First-principles data

tetragonal V7Ge (I4/mmm, tetragonal) by PET-MAD-S 1.6 (machine-learned potential) → stiffness matrix element C44 51.00 GPa, Poisson's ratio (Voigt–Reuss–Hill average) 0.369, polycrystalline longitudinal elastic wave velocity v_l 5.958 km s⁻¹, polycrystalline shear wave velocity 2.715 km s⁻¹, Debye temperature derived from elastic moduli 383.1 K
TaW2S3Se3 (Cm), sheet, 2 layers by rVV10 → cleavage energy 0.52 J/m^2
trigonal Zr3S4Se2 (P-3m1, trigonal), neutral sulfur vacancy (site 1 of 2), vs. pure elements, 36 atoms/cell by PET-OMat-S+D3(BJ) (machine-learned potential) → E_form 3.69 eV
Sr6SiSn2 (P-62m), (10-10) surface, 14.9 Å film by LDA (remark: doubtful: it includes the strain energy of another functional's geometry) → E_surf 0.84 J/m^2
BaSrAu4, (100) film, about 7 Å thick ({11-20} on the underlying hexagonal axes), with Cu for the outermost Au by HSE06 → calculated bandgap energy 0.00 eV
InGaAl2N4 (P-42c) by HSE06 → calculated widest gap in the density of states around E_F 3.346 eV, calculated HOMO-LUMO gap 3.346 eV
Mg4IrPtSi2 (P-6m2), (11-20) surface, 8.4 Å film by rMS-RPBEl (remark: doubtful: it includes the strain energy of another functional's geometry) → E_surf 1.23 J/m^2
monoclinic Cu2Ag3Co (C2/m, monoclinic) by HSE06 (remark: doubtful: it includes the strain energy of another functional's geometry) → formation energy from the elements 0.09 eV per atom
monoclinic ordered Hf0.5Ti0.5WSi2 (Pm, monoclinic), scandium dopant on a titanium site, on 1 of 4 sublattice sites by PBEsol → electronic density of states near the Fermi level (within about 0.4 eV) 0.488 states/eV per atom
monoclinic SnHgCu2SeTe3 (Cm, monoclinic), sulfur dopant on a selenium site, on 1 of 4 sublattice sites by LDA (remark: doubtful: it includes the strain energy of another functional's geometry) → energy of substitution -0.25 eV
orthorhombic Ni2PdPt2Fe5 (Pmmm, orthorhombic) by PBEsol → net spin moment 1.64 μ_B/atom
monoclinic GaInAgLiS4 (C2, monoclinic) by optB88-vdW → calculated bandgap energy 1.49 eV
monoclinic B7P4AsSb2 (Cm, monoclinic), neutral boron vacancy (site 5 of 7), vs. pure elements, 28 atoms/cell by PET-OMat-S+D3(BJ) (machine-learned potential) → E_form 1.17 eV
orthorhombic ZrHf2O (Pnna, orthorhombic), (100) surface plane, t_film = 8.3 Å by SevenNet-l3i5 (machine-learned potential) → E_surf 1.21 J/m^2
CoF2 (Pa-3), neutral Co vacancy, 24-atom cell, F-rich by PBEsol (remark: not the ground state) → E_form -4.67 eV
cubic ZnIr2Zr (Fm-3m, cubic), (110) surface plane, t_film = 4.4 Å by PBEsol → electronic density of states near the Fermi level (within about 0.2 eV) 0.599 states/eV per atom
rhombohedral CaS2O6 (R3, rhombohedral), two-dimensional crystal, 2 ML by OFR2 → IP 8.03 eV
MnNi2Cu (I4/mmm) by PET-OMat-S (machine-learned potential) → lowest ω_opt(Γ) (< 0 if imaginary) 191.8 1/cm
tetragonal BiRuSc2 (P4/mmm, tetragonal), hafnium dopant on a scandium site, on 1 of 16 sublattice sites by PBEsol → energy of substitution 0.41 eV
trigonal Pt3Ti2ZrSi3 (P3m1, trigonal), aluminum dopant on a silicon site (site 1 of 3), on 1 of 12 sublattice sites by r²SCAN → a-axis length 4.207 Å, lattice constant c 10.38 Å, average nearest-neighbor distance at the 4-coordinate dopant site 2.586 Å, change in cell volume per atom 0.554 %
trigonal TeAs2 (P-3m1, trigonal), neutral tellurium vacancy (6-fold site), supercell size: 63 atoms, chemical potential limit: Te-rich by r2SCAN+D3(BJ) (remark: doubtful) → E_form 1.54 eV
trigonal AlGa5N3As3 (P31m, trigonal), (10-10) surface plane, t_film = 10.7 Å by HISS (remark: doubtful: this k-mesh is coarse for a metal) → IP 4.97 eV
pyrite-type PdSe2, calcium dopant on a palladium site, on 1 of 16 sublattice sites by vdW-DF3-opt2 → energy of substitution -2.33 eV
ScIrRh6 (Fm-3m), neutral Ir-on-Rh antisite, 32-atom cell, from the pure elements by PBEsol → E_form -0.02 eV